{"compound": "La3Cu3Sb4 (lanthanum copper antimonide)", "space_group": "I-43d", "system": "+1.5% biaxial strain parallel to (110), zero out-of-plane strain", "method": "r²SCAN", "mean nearest-neighbour distance [angstrom]": 2.837, "shortest center-to-vertex distance in the Cu coordination polyhedron [angstrom]": 2.737, "largest Cu–ligand distance in the first coordination shell [angstrom]": 3.066}
{"compound": "Ti7Co intermetallic", "space_group": "Pm-3", "method": "HSE06", "mean density of states in a window of roughly ±0.2 eV centred on EF [states/eV per atom]": 1.010}